First-principles data

compound & symmetry & theory & result \\
\hline
GaCuIrBa & R3m, No. 160 & r2SCAN & interband ε2 (0.5 eV) 40; interband ε2 (0.75 eV) 34; interband ε2 (1 eV) 17; interband ε2 (1.25 eV) 22; interband ε2 (1.5 eV) 18; interband ε2 (2 eV) 13 \\
HfZrNiAs & P21/m & r2SCAN & interband ε2 (0.5 eV) 58; interband ε2 (0.75 eV) 48; interband ε2 (1 eV) 31; interband ε2 (1.25 eV) 20; interband ε2 (1.5 eV) 16; interband ε2 (2 eV) 15 \\
In2Sr3GeSi & Imm2, No. 44 & r2SCAN & interband ε2 (3 eV) 13; interband ε2 (5 eV) 5.7 \\
BiAgSr & P63/mmc, No. 194 & r²SCAN+rVV10 & interband ε2 (3 eV) 13; interband ε2 (5 eV) 6.8 \\